We ran r²SCAN+rVV10//rev-vdW-DF2 on the surface reaction CH3NC(CH2)NCH2_ads → CH3NC(CH2)NCH_ads + H_ads on single-crystal Ru(10-11) (remark: not checked against measurements) and found that its reaction energy for separately adsorbed reactants and products is -0.44 eV.